Computed values

- Ca2Fe9O13 in C2/m: DFT-r2SCAN NN Fe–O separation 1.88 angstrom, NN Ca–O separation 2.29 angstrom
- Rh2Al5 in P63/mmc, dilute Cu solute: DFT-r2SCAN (remark: it replaces Rh; with a chemical potential of -2.72 eV for the replaced atom) enthalpy of solution from the pure element -0.36 eV
- cubic diamond (carbon), (Sn_{C}–P_{C}) defect complex: DFT-HSE06 net spin moment at charge +1 0 Bohr magnetons
- MnGa2F6 in C2/c, (010) face, outermost layer 2 F, subsurface 2 F: r2SCAN+U surface energy γ 0.46 J m-2
- Zn4P6N12S in I-43m, V_{S} defect, in equilibrium with the phases into which the crystal would decompose: r2SCAN with HSE06 band edges (remark: further charges may be stable) E_form at the VBM (q = +2) -2.08 eV, E_form at the VBM (q = +1) 0.84 eV, E_form at the VBM (q = 0) 3.21 eV, E_form at the VBM (q = -1) 7.51 eV, E_form at the VBM (q = -2) 11.67 eV
- Ag4CdSi2S7 in Cc, Sr_{Ag} defect, site 4a at 0 0.1 0: DFT-HSE06 (+1/-1) CTL above the VBM 2.20 eV, (+1/-1) CTL below the CBM 0.18 eV
- Ba2F5 in Ibam, (010) face, outermost layer F, subsurface Ba: DFT-r2SCAN local magnetic moment of the topmost F atoms 0.48 Bohr magnetons
- Hf4N in Pm-3m, (110) face, outermost layer a half-occupied layer of Hf2N, subsurface 2 Hf: DFT-r2SCAN surface energy γ 2.33 J m-2
- AlTaO4 in Pbcn, W on Ta's site: DFT-HSE06 (+1/0) CTL above the VBM 3.36 eV, (+1/0) CTL below the CBM 1.60 eV, (0/-1) CTL above the VBM 3.88 eV, (0/-1) CTL below the CBM 1.08 eV, (-1/-2) CTL above the VBM 4.74 eV, (-1/-2) CTL below the CBM 0.22 eV
- indium monoarsenide, P_{In} defect: r2SCAN+rVV10 with HSE06 band edges (remark: further charges may be stable) unpaired electron number in the q = +2 state 0.00, unpaired electron number in the q = +1 state 1
- Al4GeO8 in C2/m, Ga_{Ge} defect: r2SCAN with HSE06 band edges (remark: further charges may be stable) E_ZPL (electron capture, initial charge 0) 4.17 eV, relaxation energy E_rel (electron capture, initial charge 0) 1.36 eV, average phonon energy for electron capture in charge state 0 74 meV, lower bound to the Huang-Rhys S factor for electron capture at a centre in charge state 0 18.5, classical electron capture barrier for charge state 0 1.44 eV, photoluminescence peak energy for radiative recombination of a conduction-band electron with the defect in charge state 0 2.80 eV
- KF·2H2O in Pmc21, V_{H} defect, site 2b at 0.5 0.27 0.71, in the growth that favours it most: r2SCAN+rVV10 with HSE06 band edges defect formation energy E^f for a mid-gap Fermi level 1.87 eV
- K2NaCo(CN)6 in P21/c, (010) surface, ending in N over CN and C, from the bulk band edges: DFT-r2SCAN E_vac − E_CBM 3.44 eV
- Rb2AgAsS4 in P-1, (10-1) face, outermost layer Ag, subsurface Rb2S2: r2SCAN+rVV10 displacement of surface silver atoms away from the middle of the slab -0.89 angstrom
- cubic barium difluoride, Cu_{i} defect: r2SCAN with HSE06 band edges unpaired electron number in the q = +2 state 1, unpaired electron number in the q = +1 state 0.00, unpaired electron number in the q = 0 state 1, unpaired electron number in the q = -1 state 0.00
- KBi2CuS4 in Cmc21, S vacancy, site 4a at 0 0.43 0.01: r2SCAN with HSE06 band edges (remark: further charges may be stable) zero-phonon line for hole capture in charge state 0 1.02 eV, d_FC (hole capture, initial charge state 0) 0.49 eV, average vibrational quantum for hole capture by a center of charge 0 10 meV, Huang–Rhys factor (lower bound) for hole capture in the 0 charge state 47.1, classical barrier for nonradiative hole capture in charge state 0 0.14 eV, emission peak energy for radiative hole capture in charge state 0 0.53 eV
- triclinic samarium orthoborate, (010) face, outermost layer O, subsurface O and SmB: DFT-r2SCAN surface energy γ 0.82 J m-2
- monoclinic hafnium(IV) oxide, (Si_{Hf}–C_{O}) defect complex: DFT-HSE06 (+4/+3) CTL above the VBM 2.56 eV, (+4/+3) CTL below the CBM 3.13 eV, (+3/+2) CTL above the VBM 2.66 eV, (+3/+2) CTL below the CBM 3.02 eV, (+2/-2) CTL above the VBM 3.42 eV, (+2/-2) CTL below the CBM 2.27 eV
- Al0.75Ir0.25F3 in R-3c, random substitutional alloy: DFT-HSE06 computed VBM–CBM gap 4.26 eV
- lutetium disilicate in P21/c, (010) face, outermost layer O, subsurface O and Lu, from the bulk band edges: DFT-HSE06 IP 8.44 eV
- HgS0.238Te0.762 in P3221, random alloy: r2SCAN+rVV10 V/N 29.4 A^3/atom
- Tl3SbS3 in R3m, Cl_{S} defect, in the growth that favours it most: r2SCAN+rVV10 with HSE06 band edges defect formation energy E^f for a mid-gap Fermi level 0.62 eV
- stibioclaudetite (SbAsO3) in P21/c, interstitial O: DFT-HSE06 (remark: further charges may be stable) (+2/0) CTL above the VBM 0.60 eV, (+2/0) CTL below the CBM 3.89 eV, (0/-2) CTL above the VBM 2.92 eV, (0/-2) CTL below the CBM 1.58 eV
- SrCu3Sn4O12 in Im-3: DFT-r2SCAN computed VBM–CBM gap 1.68 eV
- Ag2CuAsS4 in I-4, (001) face, outermost layer Cu (out of AgCu), subsurface 2 S, from the bulk band edges: DFT-r2SCAN IP 5.37 eV
- Hf5Al3N in P63/mcm, neutral Hf vacancy, site 4d at 1/3 2/3 0, Hf-rich: DFT-r2SCAN formation energy without structural relaxation 2.99 eV
- Sr2(CN2)Cl2 in C2/m, La_{Sr} defect, in the growth that favours it most: r2SCAN with HSE06 band edges E_form at the VBM (q = +1) -2.72 eV, E_form at the VBM (q = 0) 1.83 eV, E_form at the VBM (q = -1) 6.11 eV, E_form at the VBM (q = -2) 11.76 eV, E_form at the VBM (q = -3) 17.89 eV
- rutile SnO2 in P42/mnm, Ta on Sn's site next to a vacancy of Sn: DFT-HSE06 (remark: Ta_Sn–v_Sn(+1) can rearrange into a lower defect; the host may rearrange around Ta_Sn–v_Sn(+1); the host may rearrange around Ta_Sn–v_Sn(0); Ta_Sn–v_Sn can rearrange into a lower defect) (+1/0) CTL above the VBM 1.36 eV, (+1/0) CTL below the CBM 1.48 eV
- Be2Sn2As3P in C2, (100) face, outermost layer a half-occupied layer of As, subsurface BeSn, from the bulk band edges: DFT-HSE06 IP 5.42 eV
- BaGa2Se4 in Cccm, F_{Se} defect, site 8l at 0.24 0.91 0: DFT-HSE06 (remark: further charges may be stable) (+1/-1) CTL above the VBM 2.10 eV, (+1/-1) CTL below the CBM 0.71 eV
- Cu2MgSiSe3S in Cm, V_{Mg} defect, in the growth that favours it most: r2SCAN with HSE06 band edges defect formation energy E^f for a mid-gap Fermi level 0.51 eV
- dicalcium germanide in Pnma, Li_{i} defect: r2SCAN with HSE06 band edges (+1/0) CTL above the VBM 0.73 eV, (+1/0) CTL below the CBM 0.01 eV